1. low-cristobalite SiO2(101) carrying 4.9 surface-bound NH2 species per nm², reaction N-H* + Hf(MeCp)2Me(OMe) → N-Hf(MeCp)2Me* + MeOH (Hf(MeCp)2Me(OMe) = methoxo(methyl)bis(methylcyclopentadienyl)hafnium), 1.63 nm² cell: r²SCAN+rVV10 (remark: the slab has a lower form; the surface is metastable, as it has a lower form) dTS(H–O) of the bond formed in the reaction 1.09 Å, dTS(Hf–N) of the bond formed in the reaction 2.36 Å, N–H separation at the saddle point for the bond that breaks 1.46 Å, Hf–O separation at the saddle point for the bond that breaks 2.31 Å, minimum possible magnitude of the transition state's imaginary frequency 200 1/cm, ZPE correction to the transition-state energy, relative to the separated reactants 0.03 eV
2. β-Si3N4(0001) with 6.0 OH and 6.0 NH per nm², carrying the product of O-H* + Mo(PhEt)2 → O-Mo(PhEt)(PhEt·H)*, reaction Mo(PhEt)(PhEt·H)* + H2 → MoH(PhEt)(PhEt·H)* + H* (with that H on an atom that held the fragment), 1.50 nm² cell: r²SCAN+rVV10 (remark: the reference surface relaxed to a lower form; the slab has a lower form; the surface rearranged as it relaxed) dTS(H–O) of the bond formed in the reaction 1.98 Å, dTS(Mo–H) of the bond formed in the reaction 2.47 Å, H-H distance at the transition state, for a bond that the reaction breaks 0.76 Å, minimum possible magnitude of the transition state's imaginary frequency 305 1/cm